First-principles data

low-density amorphous structure of InGaZnO4 at 5.24 grams per cubic centimetre, O atom (bonded to 1 In, 1 Ga and 1 Zn; 3.86 Å from the defect) at interstitial H (charge -1; as a hydroxyl; nearest metals Ga at 2.5 Å, In at 2.6 Å, In at 2.8 Å, In at 2.8 Å and In at 3.1 Å); HSE06 on r²SCAN geometries (remark: such values missed their lab check; a learned potential made the glass; metals trap two of the electrons, and in HSE06 such forms are almost never as stable as charge +1; the sign means little, as η is near 1); quadrupole coupling C_Q of ¹⁷O: 5.15 MHz